[Au(C2H8N2)2]3+ (solvent: water), square planar, singlet, ligand bound by 4 amine N; ligand, in any protonation state: ethylenediamine by ωB97M-V/SMD//B3LYP-D4 with no outer waters => Au IAO atomic charge 1.34 e, mean intrinsic atomic orbital charge per ethylenediamine ligand 0.83 e, q_IAO(most positive H) 0.378 e
aqueous [Au(SO4)(OH)]²⁻, linear, singlet, ligand bound by 1 sulfuryl O; ligand, in any protonation state: sulfate by ωB97M-V/SMD//B3LYP-D4 with no outer waters => Au IAO atomic charge 0.47 e, IAO fragment charge of the SO4 ligand -1.77 e, IAO charge on the hydroxide ligand -0.70 e, q_IAO(most positive H) 0.379 e